Simulation summary

When Os2TbSiC (space group #63) is calculated with PET-OMat, quasi-harmonic to first order, on a structure that the potential relaxed and DFT didn't, the linear thermal expansion coefficient α_c at 300 K calculated with a machine learning interatomic potential is 10.3 10⁻⁶/K.

We ran DFT (r2SCAN) on Sc3SnC (space group Pm-3m) and found that its r2SCAN resistivity of a square wire of width 8 nm at 300 K is 58.7 micro-ohm cm.

When Th2RuN3 (space group Immm) is calculated with DFT (r2SCAN), the r2SCAN resistivity of a square wire of width 8 nm at 300 K is 8.8 micro-ohm cm.

We ran DFT (r2SCAN) on sodium calcium nitride (NaCa2N) (space group #164) and found that its ΔH_f is -0.67 eV per atom.

When AlB2P3O12 (space group #5) is calculated with r²SCAN, of the electrons alone, at long wavelengths, the refractive index is 1.547 and the n_max − n_min is 0.007.

When LuAc2AlO6 (space group Fm-3m) is calculated with r²SCAN, of the electrons alone, at long wavelengths, the refractive index is 2.100 and the n_max − n_min is 0.000.

We ran DFT (r2SCAN) on BaPtGe3 (space group I4mm) and found that its room-temperature resistivity is 21.1 micro-ohm cm.

When CH2N2 (space group P21) is calculated with r²SCAN, of the electrons alone, at long wavelengths, the refractive index is 1.824 and the n_max − n_min is 0.757.

When CNOF5 (space group #6) is calculated with rev-vdW-DF2, the volume is 14.7 Å^3/atom.

When NO2H4F5 (space group #82) is calculated with optB86b-vdW, the calculated E_gap is 3.74 eV.

When K2MgSnI6 (space group P312) is calculated with DFT (r2SCAN), the ε_∞ is 3.90.

We ran r²SCAN+D4 on uranyl bromide (space group #65) and found that its magnetization M is 0.00 μB per atom.

When ReIrAs2Te2 (space group #4) is calculated with r²SCAN+rVV10, the ΔH_f is -0.31 eV per atom.

When rhabdophane-type yttrium phosphate (temperature: 300) is calculated with DFT (r2SCAN), the max. principal κ_L (300 K, BTE, r2SCAN) is 4.79 W m-1 K-1, the smallest principal value of the lattice thermal conductivity tensor at 300 K calculated with the r²SCAN functional is 2.93 W m-1 K-1, the lattice thermal conductivity anisotropy κ_max/κ_min at 300 K (r2SCAN) is 1.6, the isotopically pure average lattice thermal conductivity at 300 K (r2SCAN, BTE) is 3.56 W m-1 K-1, the mean relative phonon linewidth at 300 K (r2SCAN) is 2.0 % and the fractional contribution of intermode tunnelling to κ_ph at T = 300 K from the phonon Boltzmann equation in r2SCAN is 10 %.

We ran r²SCAN+rVV10 on the Li-Pd-Pt compound Li2PdPt (space group #62) and found that its mass per unit volume is 9.72 g/cm3, its ΔE vs. competing phases is 2 meV per atom, its cohesive energy per atom is 3.94 eV per atom and its DOS at E_F is 0.29 per eV per atom.

We ran DFT (r2SCAN) on barium tin hydride (BaSnH) (space group #63) and found that its r2SCAN resistivity of a square wire of width 8 nm at 300 K is 46.7 micro-ohm cm.